Simulation summary

| compound | symmetry | case | theory | remark | result |
|---|---|---|---|---|---|
| initially bare amorphous HfO2, after adsorbing 10.0 HCl per nm² | - | 1.20 nm² cell | r²SCAN+rVV10 | a rebuilt layer, which a real surface needn't reach; one patch of a glass that a learned potential made | mean Bader charge before the modification (surface O bonded to 1 H of the added atoms) -1.34 e; mean Bader charge after the modification (surface O bonded to 1 H of the added atoms) -1.32 e; mean length of the intact back bonds to Hf before the modification (surface O bonded to 1 H of the added atoms) 2.122 Å; mean length of the intact back bonds to Hf after the modification (surface O bonded to 1 H of the added atoms) 2.247 Å |
| InGaZnO4 | P2/m | Co on Ga's site, Ga and Zn ordered in rows, charge 0, spin 2, about Cs symmetry, nucleus: In with 6 O at 2.16 to 2.24 Å, 3.66 Å from the atom with the most spin | HSE06 | the isotropic part lacks core polarization | principal ¹¹⁵In hyperfine value (smallest in size) -2.90 MHz; principal ¹¹⁵In hyperfine value (middle in size) -3.97 MHz; principal ¹¹⁵In hyperfine value (largest in size) -4.15 MHz |
| the aqueous cleavage of the Si-Si bond of SiH(OSiH3)(SiH3)-SiH3 (a cluster model of silicon's native oxide) by HF | - | 3 further explicit waters, etchant at 1 mol/L, associative path | ωB97M-V/C-PCM//B3LYP-D4 | this method missed its lab check; the change with temperature is unreliable | log10 of the Eyring rate per bond in s⁻¹ (80 °C, 1 mol/L of etchant) -3.3 |
| monoclinic (P21/c) ZrO2 with Gd on 6.25% of the cation sites and compensating vacancies on 1.56% of the O sites | - | clamped to the polar phase's (001) plane at +1% biaxial strain, in its own lowest orientation, one quasi-random Zr30Gd2O63 cell | LDA | not checked against measurements | energy relative to the polar Pca21 film -28.4 meV per formula unit |